Task: estimate the r2SCAN+rVV10 result for a slab model of the tetragonal Hf0.5Zr0.5O2 (112) surface (P42/nmc, free-standing, 8 cation layers) (Miller indices referred to a 3.6 × 3.6 × 5.2 Å cell, alternating Hf and Zr planes, under -1.5% biaxial strain, clean surfaces) (remark: not checked against measurements).
Answer: mean cation Bader charge in cation layer 1 (counted from the face with the higher vacuum level) 2.61 e, mean cation Bader charge in cation layer 2 (counted from the face with the higher vacuum level) 2.64 e, mean cation Bader charge in cation layer 3 (counted from the face with the higher vacuum level) 2.69 e, mean cation Bader charge in cation layer 4 (counted from the face with the higher vacuum level) 2.67 e, mean cation Bader charge in cation layer 5 (counted from the face with the higher vacuum level) 2.68 e and mean cation Bader charge in cation layer 6 (counted from the face with the higher vacuum level) 2.68 e

Task: estimate the r2SCAN+rVV10 result for a free-standing (011) film of 7 cation layers cut from polar orthorhombic (Pca21) ZrO2 (polar axis c, bare) (remark: not checked against measurements; it may have no barrier to the lower form; only metastable).
Answer: mean cation Bader charge in cation layer 1 (counted from the polarization's positive face) 2.60 e, mean cation Bader charge in cation layer 2 (counted from the polarization's positive face) 2.67 e, mean cation Bader charge in cation layer 3 (counted from the polarization's positive face) 2.67 e, mean cation Bader charge in cation layer 4 (counted from the polarization's positive face) 2.68 e, mean cation Bader charge in cation layer 5 (counted from the polarization's positive face) 2.68 e and mean cation Bader charge in cation layer 6 (counted from the polarization's positive face) 2.66 e

Task: estimate the r2SCAN+rVV10 result for a Pca2_1 HfO2 (001) slab in vacuum (6 cation layers) (bulk polarization along c, both surfaces with 2 HCl adsorbed apiece per 26 Å² cell, surface polarity assigned as cleaved) (remark: not checked against measurements; the film left that phase as it relaxed, and what it became depends on the search).
Answer: mean cation Bader charge in cation layer 1 (counted from the polarization's positive face) 2.61 e, mean cation Bader charge in cation layer 2 (counted from the polarization's positive face) 2.65 e, mean cation Bader charge in cation layer 3 (counted from the polarization's positive face) 2.65 e, mean cation Bader charge in cation layer 4 (counted from the polarization's positive face) 2.65 e, mean cation Bader charge in cation layer 5 (counted from the polarization's positive face) 2.65 e and mean cation Bader charge in cation layer 6 (counted from the polarization's positive face) 2.61 e